Computed values

TASK on r²SCAN geometries run on InGaZnO4 (R3m) with Lu on 11.1% of the Zn sites (1.4×10²¹ cm⁻³), crystal with Ga and Zn in separate layers, periodic array of neutral dopants, at the undoped r2SCAN lattice, no spin-orbit coupling (remark: not checked against measurements) finished: Fermi level position above the conduction band edge of the undoped host in the rigid-band approximation (RBA) at the same electron count = 1.249 eV, DOS at the Fermi level in the rigid-band approximation (undoped host, same electron density) = 2.1e+21 per eV per cm³